{"compound": "underdense amorphous InGaZnO4 of density 5.53 g/cm³", "system": "In atom (bonded to 6 O at 2.11 to 2.34 Å), sample 5, generated by quenching, no defect introduced", "method": "r2SCAN with semicore states", "remark": "such values missed their lab check, which had only other elements; a learned potential made the glass", "¹¹⁵In quadrupolar coupling constant C_Q [MHz]": 180}